DFT results

[r2SCAN] CaCdPb [P6̄2m]: average volume per atom = 27.7 Å³/atom
[r2SCAN+rVV10] AlSb [I-43d]: density ρ = 4.38 g/cm^3, energy relative to the most stable decomposition products = 188 meV/atom, cohesive energy (E_coh) = 3.32 eV per atom; vs experimental value: AlSb (F-43m): density = 4.26 g/cm³ (300 K); AlSb (zincblende, F-43m): cohesive energy = 3.3 eV per atom
[r2SCAN] AuBi₄Pd₅ [Pmm2], spin-restricted: average volume per atom = 20.8 Å³/atom
[PBE] kappa-AlCFe₃: E_f = -0.17 eV per atom